Computed values

Rb₃Sc₂AlSb₃H₃ (space group R3, rhombohedral) was studied in r²SCAN+SOC, where its formation energy equals -0.56 eV per atom. V₃Cr (space group P4/mmm, tetragonal) was studied in RPA@r²SCAN, where its formation energy equals -0.02 eV per atom. BeInAlS₄ (space group I-4, tetragonal) was studied in mBEEF, where its formation energy equals -1.04 eV per atom. K₂MoBr₆ (space group R-3, rhombohedral) was studied in rVV10, where its formation energy equals -1.39 eV per atom. CsRbGeBr₄ (space group I4mm, tetragonal) was studied in LDA, where its formation energy equals -1.56 eV per atom. Sc3In2Al2N7 (space group R-3m) was studied in PET-OMat-S (machine-learned potential), where its formation energy equals -1.05 eV per atom. HfTiAsP (space group P-6m2, hexagonal) was studied in HSE06 (remark: doubtful: it includes the strain energy of another functional's geometry), where its formation energy equals -1.29 eV per atom. In₂AlNSb₂ (space group I-4m2, tetragonal) was studied in r²SCAN+SOC, where its formation energy equals 0.06 eV per atom. Within HSE06, LaLu2NO2 (space group P-3m1) (remark: doubtful: it includes the strain energy of another functional's geometry) is found to have a formation energy of -2.60 eV per atom. MgCuAl (space group Imma, orthorhombic) was studied in optB88-vdW, where its formation energy equals -0.21 eV per atom. Within PBEsol+D3(BJ), ZnCdN₄F₄ (space group C2/m, monoclinic) is found to have a formation energy of -1.48 eV per atom. Within r2SCAN, trihafnium tetranitride (space group Pnma, orthorhombic) is found to have a formation energy of -1.87 eV per atom.